With RPBE, we obtain for N diffusion along the Ir(111)/Ta-terminated WC-type TaN(0001) coincidence interface (matched at 16:13 surface cells, rotated by 13.9°, TaN strained by 2.7% and 2.7%) (remark: the same calculation in r2SCAN missed its lab check; an idealized interface) an energy of substitutional N above the most favourable N configuration there of 0.88 eV and an energy difference between interstitial N and the most stable state of N there of 0.00 eV. Calculations on N diffusion along the coincidence interface of Ru(0001) with TiN(001) (matched at 16:11 surface cells, rotated by 4.3°, TiN strained by 3.1% and -0.2%) with RPBE (remark: the same calculation in r2SCAN missed its lab check; an idealized interface) yield an energy of substitutional N above the most favourable N configuration there of 0.17 eV and an energy difference between interstitial N and the most stable state of N there of 0.00 eV.